DFT results

| compound | symmetry | method | bulk modulus [GPa] |
|---|---|---|---|
| Ti3PdPt2In3 | P-6 | r2SCAN | 141 |